Calculated properties

Task: estimate the r²SCAN+rVV10 result for the band of the antisymmetric Si-O stretch of O bonded to two Si (one mode per cell) at the reacting site after the step O-H* + SiPh(OMe)3 → O-SiPh(OMe)2* + MeOH on amorphous SiO2 with a surface OH density of 4.1 nm⁻² (1.5 nm² cell) (remark: not checked against measurements; one small patch, and a learned potential made the glass; the product may have lower forms).
Answer: infrared intensity per cell for polarization perpendicular to the surface 230 km/mol

Q: What does PBEsol give for the band of the symmetric Ge-H stretch of GeH3 bonded to Ge (one mode per cell) at the reacting site after the step GeH4(g) → GeH3* + H* (at neighbouring atoms of two dimers in one row (bare Si and bare Ge)) on bare Si(001) slab with the (2×1) reconstruction (2.4 nm² cell) (remark: not checked against measurements; the product may have lower forms)?
A: The infrared intensity per cell for polarization perpendicular to the surface is 24 km/mol.